{"formula": "amorphous In-Ga-Zn oxide (In:Ga:Zn = 2:2:1)", "case": "O atom (bonded to 2 In, 1 Ga and 1 Zn at 1.96 to 2.19 Å), defect-free, quenched sample 5", "xc": "r2SCAN with semicore states", "remark": "such values missed their lab check; a learned potential made the glass", "quadrupole coupling C_Q of ¹⁷O [MHz]": 4.61}
{"formula": "amorphous mixed oxide of indium, gallium and zinc in the atomic proportions 4:2:3", "case": "O atom (bonded to 2 In and 2 Zn; 3.33 Å from the defect) at an O vacancy (charge 0; the missing O was bonded to 2 In and 2 Zn; nearest metals In at 1.7 Å, In at 2.2 Å, Zn at 2.2 Å, Zn at 2.6 Å and In at 3.4 Å)", "xc": "LAK on r2SCAN geometries", "remark": "such values missed their lab check; a learned potential made the glass; the sign means little, as η is near 1", "quadrupole coupling C_Q of ¹⁷O [MHz]": -0.66}
{"formula": "amorphous mixed oxide of indium, gallium and zinc in the atomic proportions 10:1:1", "case": "O atom (bonded to 4 In at 2.12 to 2.43 Å), pristine structure from quench run 1", "xc": "r2SCAN with semicore states", "remark": "such values missed their lab check; a learned potential made the glass", "quadrupole coupling C_Q of ¹⁷O [MHz]": 2.06}
{"formula": "low-density amorphous structure of InGaZnO4 at 5.24 grams per cubic centimetre", "case": "O atom (bonded to 1 In, 1 Ga and 1 Zn; 3.17 Å from the defect) at interstitial H (charge -1; as H on metal; nearest metals Ga at 1.5 Å, Ga at 2.8 Å, Zn at 3.0 Å, Ga at 3.1 Å and Zn at 3.7 Å)", "xc": "LAK on r2SCAN geometries", "remark": "such values missed their lab check; a learned potential made the glass; usually not the lowest form at this charge", "quadrupole coupling C_Q of ¹⁷O [MHz]": 4.02}